| Compound | Symmetry | Theory | Average electronic part of the relative permittivity | Isotropically averaged refractive index n(λ → ∞) |
|---|---|---|---|---|
| BeK2Rb2P2 | R3m | r2SCAN | 4.020 | 2.005 |